- In2Ga3As5 (I-4m2, No. 119): hybrid DFT (HSE06) formation energy -0.40 eV atom⁻¹
- Ca7MgSeSTe6 (Pm, No. 6): DFT (r2SCAN) reciprocal of the direction-averaged inverse hole effective mass 0.420 m_e, largest normal-mode wavenumber at the simulation cell's Brillouin-zone center 289.6 cm⁻¹